Calculated properties

Within PBEsol, K₃NaSe₄O₁₀ [Pm] (remark: doubtful) is found to have a directionally averaged hole effective mass (harmonic mean) of 6.569 m_e. Mg₂GeO₄ [Imma] was studied in r²SCAN (remark: doubtful), where its directionally averaged hole effective mass (harmonic mean) equals 2.453 m_e. CaGaAlS₄ [P4/nbm] was studied in PBEsol, where its directionally averaged hole effective mass (harmonic mean) equals 0.753 m_e, its Hill-averaged shear modulus GH equals 26.40 GPa, its Young's modulus (Voigt–Reuss–Hill average) equals 65.78 GPa, its elastic stiffness constant C11 equals 66.28 GPa and its elastic stiffness constant C12 equals 28.31 GPa. BeHgMgTe₃ [Imm2] was studied in PBEsol, where its directionally averaged hole effective mass (harmonic mean) equals 0.226 m_e, its Hill-averaged shear modulus GH equals 16.55 GPa, its Young's modulus (Voigt–Reuss–Hill average) equals 44.20 GPa, its Poisson's ratio (Voigt–Reuss–Hill average) equals 0.336 and its longitudinal acoustic velocity (polycrystalline average) equals 3.406 km/s. Within PBEsol, ordered Rb₀.₅Li₀.₅F [Cmcm] (remark: doubtful) is found to have a directionally averaged hole effective mass (harmonic mean) of 3.333 m_e. KHI₂ [R3̄m] was studied in HSE06 (remark: doubtful), where its directionally averaged hole effective mass (harmonic mean) equals 1.017 m_e. Within PBEsol+D3(BJ), ordered Na₀.₅Li₁.₅O [Pn3̄m] (remark: doubtful) is found to have a directionally averaged hole effective mass (harmonic mean) of 1.481 m_e. Ba₂AuAs [R3̄m] was studied in TASK (remark: doubtful), where its directionally averaged hole effective mass (harmonic mean) equals 1.509 m_e. Within LDA, Lu₂Ge₂O₇ [C2/m] (remark: doubtful) is found to have a directionally averaged hole effective mass (harmonic mean) of 2.588 m_e. Within MVS, LaPbO₂Cl [I4mm] is found to have a directionally averaged hole effective mass (harmonic mean) of 2.056 m_e. Within r²SCAN, Sr₂ZnAsBi [P2₁/m] is found to have a directionally averaged hole effective mass (harmonic mean) of 0.104 m_e. ZnCd₄SSeTe₃ [Cm] was studied in PBEsol (remark: doubtful), where its directionally averaged hole effective mass (harmonic mean) equals 0.137 m_e. ZrAgGa [F-43m] was studied in r²SCAN (remark: doubtful: the gap is so narrow that the bands may be inverted), where its directionally averaged hole effective mass (harmonic mean) equals 0.857 m_e. Within r²SCAN, MgCdZn₂S₄ [Amm2] is found to have a directionally averaged hole effective mass (harmonic mean) of 0.481 m_e. CaMg₂Se₂S [Imm2] was studied in PBEsol, where its directionally averaged hole effective mass (harmonic mean) equals 0.421 m_e, its Hill-averaged shear modulus GH equals 38.55 GPa, its Young's modulus (Voigt–Reuss–Hill average) equals 95.89 GPa, its maximum phonon frequency at Γ (simulation cell) equals 265.5 cm-1, its excess enthalpy over a mechanical mixture of Immm CaMg₂S₃ and Immm CaMg₂Se₃ equals 8.918 meV/atom and its Poisson's ratio (Voigt–Reuss–Hill average) equals 0.243. Fr₂NaGaCl₆ [Fm3̄m] was studied in PBEsol (remark: doubtful), where its directionally averaged hole effective mass (harmonic mean) equals 1.796 m_e. Sr₃Bi₂O₈ [R3̄m] was studied in LDA, where its directionally averaged hole effective mass (harmonic mean) equals 0.878 m_e. Pb₄S₂SeTe [P4mm] was studied in v2-sregTM, where its directionally averaged hole effective mass (harmonic mean) equals 0.423 m_e. Within r²SCAN, NaSbTe₂ [R3m] is found to have a directionally averaged hole effective mass (harmonic mean) of 0.515 m_e. Sc₂BiSbO₈ [Cmmm] was studied in LDA, where its directionally averaged hole effective mass (harmonic mean) equals 1.581 m_e. Within r²SCAN, Ba₄Zn₂AsP₃ [Cm] (remark: doubtful) is found to have a directionally averaged hole effective mass (harmonic mean) of 0.529 m_e. Within r²SCAN, Y₂ScGaN₄ [Pmmm] is found to have a directionally averaged hole effective mass (harmonic mean) of 0.365 m_e. Be8SeO7 [P3m1] was studied in r²SCAN+D3(BJ), where its directionally averaged hole effective mass (harmonic mean) equals 0.777 m_e. Within GLLB-SC, CdZn₂S₃ [P3m1] (biaxially strained by +0.8% in the (112̄0) plane) is found to have a directionally averaged hole effective mass (harmonic mean) of 0.539 m_e. SrHfF6 [Fm-3m] was studied in SCAN+rVV10 (remark: doubtful), where its directionally averaged hole effective mass (harmonic mean) equals 6.053 m_e. Al₆PAs₅ [P4̄m2] was studied in r²SCAN, where its directionally averaged hole effective mass (harmonic mean) equals 0.284 m_e. Within LDA, Mg₂ZnCd₃Se₂Te₄ [C2] is found to have a directionally averaged hole effective mass (harmonic mean) of 0.213 m_e. Within PBEsol, Rb₂PdF₃I [Amm2] (remark: doubtful) is found to have a directionally averaged hole effective mass (harmonic mean) of 0.926 m_e. Within PBEsol, Mg3CdO4 [P4/nmm] is found to have a directionally averaged hole effective mass (harmonic mean) of 0.643 m_e, a Hill-averaged shear modulus GH of 87.12 GPa, a Young's modulus (Voigt–Reuss–Hill average) of 219.7 GPa, an elastic stiffness constant C11 of 283.5 GPa and an elastic stiffness constant C12 of 81.11 GPa. Within r²SCAN+D3(BJ), ordered GaI₁.₅Br₀.₅ [C2] (remark: doubtful: it relaxed to a cell whose proportions differ from the given one's by over 8%) is found to have a directionally averaged hole effective mass (harmonic mean) of 0.925 m_e, a Hill-averaged shear modulus GH of 5.15 GPa, a Young's modulus (Voigt–Reuss–Hill average) of 12.96 GPa, a maximum phonon frequency at Γ (simulation cell) of 298.9 cm-1, an excess enthalpy over a mechanical mixture of C2/m GaI₂ and C2/m GaBr₂ of 6.864 meV/atom and a Poisson's ratio (Voigt–Reuss–Hill average) of 0.259. Within r²SCAN, LiGaSTe [I212121] is found to have a directionally averaged hole effective mass (harmonic mean) of 0.457 m_e. CdHgBe₅S₇ [R3m] was studied in PBEsol, where its directionally averaged hole effective mass (harmonic mean) equals 0.722 m_e, its Hill-averaged shear modulus GH equals 41.39 GPa, its Young's modulus (Voigt–Reuss–Hill average) equals 106.0 GPa, its elastic stiffness constant C11 equals 130.3 GPa and its elastic stiffness constant C12 equals 45.67 GPa.